Simulation summary

At the GGA-PBE level, indium gallium aluminum nitride (InGa3Al2N6) (space group No. 156) (+2.4% biaxial strain in the (0001) plane, other dimensions held) shows a hole mass (harmonic mean over directions) of 0.580 m_e, an energy relative to the unstrained cell of 16.37 meV/atom and a mean in-plane stress, positive in tension of 8.725 GPa.
At the WC level, HfTiO4 (space group P21/c) (+6.75% shear strain between [001] and [010]) shows a mean electron effective mass of 0.96 electron masses.
According to PET-OMat-S (machine-learned potential), VCuBr2F (space group P2/m) has a volume of 21.5 Å³ per atom.
At the GGA-PBEsol level, cesium lanthanum tin oxide (CsLaSn2O6) (space group No. 121) shows a density of 7.238 g/cm³, a mean distance to the nearest neighbour of 2.206 Å, a lattice constant a of 5.753 Å, a lattice constant c of 8.390 Å and a mean distance from the Cs site to its 8 nearest neighbours of 2.867 Å.